crystal; symmetry; system; theory; remark; highest-frequency Γ mode without LO–TO splitting [cm⁻¹]
Cu3VSe3Te; R3m; on the lattice of Cu3VS3Te; PET-OMAD-S (machine-learned potential); without LO-TO splitting; 341